DFT results

At the DFT-PBEsol level, In4Y3 (R-3, #148) shows a density of states within about 0.4 eV of the Fermi level of 0.636 states/eV per atom. According to DFT-PBEsol, a neutral Cu-on-Zn antisite (CuZn) (next to 10 Cu and 4 Zn) in Zn3Cu4 (I4/mmm, #139) (35-atom supercell) has a density of states within about 0.4 eV of the Fermi level of 0.277 states/eV per atom. At the DFT-r2SCAN level, Si substituting for Al in HfRhPtAl (I-4m2) (1 in 8) shows a density of states within about 0.4 eV of the Fermi level of 0.434 states/eV per atom. According to DFT-r2SCAN, Y incorporated on the Lu sublattice (YLu) in Co3LuB2 (P6/mmm, #191) (substitution level 1/6) has a density of states within about 0.4 eV of the Fermi level of 0.558 states/eV per atom. At the DFT-HSE06 level, Zn substituting for In (4-fold site) in In2CuAu3Sn3 (P3m1) (1 in 8) shows a density of states within about 0.4 eV of the Fermi level of 0.305 states/eV per atom. At the optB86b-vdW level, the neutral Au vacancy (VAu) (next to 1 In and 8 Mg) in InAu2Mg3 (Pmc2_1, #26) (24-atom supercell) (remark: doubtful) shows a density of states within about 0.4 eV of the Fermi level of 0.313 states/eV per atom. According to r2SCAN+SOC, Zn2AgY5 (Fmmm, #69) has a density of states within about 0.4 eV of the Fermi level of 1.040 states/eV per atom. According to rVV10, PtZrSe2Te2 (P-3m1, #164) has a density of states within about 0.4 eV of the Fermi level of 0.373 states/eV per atom. According to HSE12, Pt7Nb (C2/m, #12) has a density of states within about 0.4 eV of the Fermi level of 0.471 states/eV per atom. At the DFT-PBEsol level, a neutral interstitial O atom (O_i) in Ti5NbC6 (P-3m1, #164) (48-atom supercell) shows a density of states within about 0.4 eV of the Fermi level of 0.218 states/eV per atom. According to DFT-HSE06, GaAg3Mg4 (P4/mmm, #123) has a density of states within about 0.4 eV of the Fermi level of 0.265 states/eV per atom. At the DFT-r2SCAN level, Rh incorporated on the Co sublattice (RhCo) (site 2 of 4) in Co8MoNb2Ta (P3m1, #156) (substitution level 1/24) shows a density of states within about 0.4 eV of the Fermi level of 1.200 states/eV per atom, a spin polarisation near the Fermi level of -19.49 %, a net spin moment of the cell of 33.6 μB and a largest spin moment on one atom of 1.631 μB.